Compound  Space group  Method  Result
monoclinic AgF₆Na₂Zn  P2₁/c  DFT-r2SCAN  magnetization M 0.0 μ_B/atom
tetragonal AsCrK  P4/nmm  r2SCAN+rVV10  volume per atom 24 Å³ per atom
orthorhombic As₆Ba₃Fe₈Ge₂  Amm2  DFT-r2SCAN  maximum magnetic moment on an individual atom 2.90 μ_B; Js 0.00 T; ferromagnetic stabilization energy relative to the lowest competing magnetic order -200 meV per magnetic atom
trigonal F₆Li₂Th  P321  DFT-HSE06  calculated minimum direct band gap 9.33 eV
tetragonal FeMnSn₄  I422  DFT-r2SCAN  calculated Eg 0.0 eV
orthorhombic Cl₆Mn₂Mo  Pnnm  r2SCAN+U  formation enthalpy -1.4 eV atom⁻¹
hexagonal GaGeSr  P6̄m2  DFT-r2SCAN  volume per atom 25 Å³ per atom
Ti5Al11  P4mm  DFT-r2SCAN  formation enthalpy -0.4 eV atom⁻¹